DFT results

LaPd$_{3}$S$_{4}$ [No. 223] by r2SCAN -> CIELAB lightness L* 68, a* coordinate in CIELAB color space 3, CIELAB b* 1, chroma C* 3